DFT results

Compound & Case & Functional & Remark & Change in the ferromagnetic slab's spin moment on coating [μB per molecule] \\
\hline
bare Co(0001) & ordered monolayer of the phosphonic acid C10H6F17O3P (R-PO(OH)2 → RPO3* + H2, R = 1H,1H,2H,2H-perfluorodecyl), 3.81 molecules per nm², 2 per cell & rev-vdW-DF2 & not checked against measurements; uncertain by about 0.2 μB & 0.2 \\
bare Ni(111) & ordered monolayer of the phosphonic acid C11H23O3P (R-PO(OH)2 → RPO3H* + ½ H2, R = undec-10-enyl), 4.81 molecules per nm², 1 per cell & optB88-vdW on rev-vdW-DF2 geometries & not checked against measurements; uncertain by about 0.2 μB & 0.2 \\